Simulation summary

PaSnI6 (space group C2/m, no. 12) by HSE06 => computed minimum vertical gap between the valence and conduction bands 2.79 eV
Pt3Zn8 (space group C2/m, no. 12) by r2SCAN => incompressibility 153 GPa
Ca3Ag2Ga4 (space group C2/m, no. 12) by r2SCAN => cell volume per atom 21.7 Å³ per atom
Li2Ca (space group Fd-3m, no. 227) by r2SCAN => volume-normalized absorption cross section of a small nanosphere in water (400–700 nm) 112 μm²/μm³, volume-normalized absorption cross section of a small nanosphere in water (700–1350 nm) 2.1 μm²/μm³